Computed values

[MACE-MPA-0 (machine-learned potential)] trigonal Zn2Au2LaBa [#164]: G_VRH = 18.53 GPa, Hill Young's modulus EH = 49.02 GPa, C11 = 80.62 GPa, C12 = 41.50 GPa, C13 = 33.01 GPa, C33 = 52.63 GPa
[DFT-HSE06] orthorhombic Mo5W6Nb [#71]: D(E) averaged from about 0.4 eV below to about 0.4 eV above EF = 0.359 states/eV per atom
[BEEF-vdW] rhombohedral Ga2Zn2Pt2Mg [#166], (11-20) surface plane, 4.3 Å thin film: theoretical bandgap energy = 0.0 eV
[TASK] Mo2SSe2Te, sheet (remark: doubtful): E_vac − E_VBM = 5.4 eV
[BEEF-vdW] monoclinic Zn9Mg2Ca [#12], (100) surface plane, 8.5 Å thin film: D(E) averaged from about 0.2 eV below to about 0.2 eV above EF = 0.392 states/eV per atom
[TM] Sc6Bi3Te2S [C2/m]: D(E) averaged from about 0.4 eV below to about 0.4 eV above EF = 0.532 states/eV per atom
[MACE-MPA-0 (machine-learned potential)] orthorhombic GaTi4C2 [#63], neutral gallium antisite on the titanium site (14-fold site), 42-atom simulation cell, with respect to the elemental phases: defect formation enthalpy ΔHf = 1.8 eV
[DFT-r2SCAN] orthorhombic Ga6Mg2Ba [#71], (100) surface plane, 6.5 Å thin film: average nearest-neighbor distance ⟨dNN⟩ = 2.643 Å, distance between the top and bottom atomic planes of the slab = 4.683 Å, separation of the closest pair of atoms = 2.417 Å
[vdW-DF3-opt2] rhombohedral Sc2YN [#166]: D(E) averaged from about 0.4 eV below to about 0.4 eV above EF = 0.996 states/eV per atom
[PET-OMat-S (machine-learned potential)] tetragonal Ga2Cu2Y [#129]: bulk elastic modulus = 91 GPa
[r2SCAN+SOC] hexagonal Ti3Hf3Ge2Si [#189], (10-10) surface plane, 6.0 Å thin film: work function = 3.9 eV
[DFT-r2SCAN] rhombohedral ScPO3 [#160]: G_VRH = 26.64 GPa, Hill Young's modulus EH = 73.11 GPa, C11 = 190.6 GPa, C12 = 125.0 GPa, C13 = 68.45 GPa, C33 = 82.67 GPa
[DFT-HSE06] orthorhombic Ga3Pt4YLa2 [#21], neutral yttrium antisite on the lanthanum site, 30-atom simulation cell, with respect to the elemental phases (remark: doubtful: it includes the strain energy of another functional's geometry): defect formation enthalpy ΔHf = 0.1 eV
[r2SCAN+D3(BJ)-ATM] Cs3AuGe4 [Pmmn], (001) surface, 12.2 Å film: surface energy = 0.5 J/m²
[DFT-r2SCAN] tetragonal Sc5SiSe4 [#87], (100) surface plane, 8.6 Å thin film: D(E) averaged from about 0.2 eV below to about 0.2 eV above EF = 0.495 states/eV per atom
[PBEsol+DMFT] orthorhombic Ga2InPd8 [#71], (001) surface plane, 6.1 Å thin film: max. long-lived d moment (PM state) = 0.022 μ_B, largest instantaneous d-shell moment m_inst = 0.670 μ_B
[DFT-PBEsol] NiSiO3 [C2/c] (remark: doubtful): electron effective mass = 6.73 m0
[DFT-r2SCAN] CaTiN2 [Pmmn], Si substituting for N (6-fold site), 1 in 16: net spin magnetisation per cell = 1 μ_B, highest spin moment of any atom = 0.289 μ_B
[TASK] monoclinic CdMg2Te3 [#9], (010) surface plane, 13.7 Å thin film: electron affinity (EA) = 2.6 eV
[DFT-PBEsol] tetragonal Cu5Co2 [#139]: C13 = 157.0 GPa, C33 = 230.4 GPa, C44 = 107.5 GPa, highest spin moment of any atom = 1.518 μ_B, ν (Hill average) = 0.322, polycrystalline longitudinal sound velocity = 5.470 km/s
[WC] orthorhombic Co2LaAsN [#63], (100) surface plane, 3.7 Å thin film: D(E) averaged from about 0.2 eV below to about 0.2 eV above EF = 0.809 states/eV per atom, DOS spin polarization near EF = -40.75 %, highest spin moment of any atom = 0.666 μ_B
[DFT-r2SCAN] VPd [Pnma], (110) surface, 9.8 Å film (remark: doubtful): DOS spin polarization near EF = 23.08 %, highest spin moment of any atom = 2.369 μ_B
[DFT (LDA)] tetragonal Cu4Ag3 [#139], (100) surface plane, 4.2 Å thin film: D(E) averaged from about 0.2 eV below to about 0.2 eV above EF = 0.277 states/eV per atom
[DFT-HSE06] tetragonal AlGaPt2Sr [#119], nickel-for-platinum substitution, 1 out of 10: D(E) averaged from about 0.4 eV below to about 0.4 eV above EF = 0.389 states/eV per atom
[r2SCAN+rVV10] tetragonal Ir4MnCa2P3 [#115] (remark: not the ground state): heat of formation = -0.8 eV per atom
[PBEsol+SOC] rhombohedral AgCa2LiCl6 [#146], neutral interstitial silver, simulation box of 30 atoms (remark: doubtful): net spin magnetisation per cell = 0.126 μ_B, highest spin moment of any atom = 0.031 μ_B
[DFT-r2SCAN] rhombohedral HgCd2MgTe4 [#160], (11-20) surface plane, 9.2 Å thin film: E_vac − E_VBM = 5.5 eV
[DFT-PBEsol] Fe2PtAu [P4/mmm], (110) surface, 7.6 Å film: work function = 5.0 eV
[DFT-HSE06] monoclinic Rb5H3Cl2 [#12], (010) surface plane, 8.7 Å thin film: distance between the top and bottom atomic planes of the slab = 7.096 Å, separation of the closest pair of atoms = 2.835 Å
[HSEsol] tetragonal NiCoSrP2 [#119], (100) surface plane, 5.7 Å thin film (remark: doubtful: it includes the strain energy of another functional's geometry): surface energy = 1.3 J/m²
[r2SCAN+SOC] Nb5Te4 [I4/m]: D(E) averaged from about 0.4 eV below to about 0.4 eV above EF = 0.596 states/eV per atom
[DFT-r2SCAN] rhombohedral CaSr2AsPO8 [#160]: density ρ = 4.395 g/cm³, average nearest-neighbor distance ⟨dNN⟩ = 1.796 Å, unit-cell edge length a = 5.464 Å, cell parameter along the c axis = 19.70 Å, mean nearest-neighbour (NN) distance of phosphorus for a coordination number of 4 = 1.547 Å, mean nearest-neighbour (NN) distance of arsenic for a coordination number of 4 = 1.687 Å